Simulation summary

Crystal  System  Method  Number of vacant Ga sites left  Number of vacant In sites left  Number of vacant O sites left  Number of vacant Zn sites left  Number of atoms left out of place (interstitial, shifted or on another element's site)  Number of atoms that took a like atom's site
InGaZnO4  PKA on the O sublattice, layered, Ga/Zn-ordered structure, axes b < a < c, bonded to 1 Ga and 3 In, 182-atom cell at 0 K, kicked along [-1 0.49 -0.37], 60° from pointing at a bonded neighbour, on a line that passes 0.8 Å from the Zn atom 3.7 Å ahead, one trajectory after a recoil of 20.6 eV  r²SCAN molecular dynamics  0.00  0.00  1  0.00  2  0.00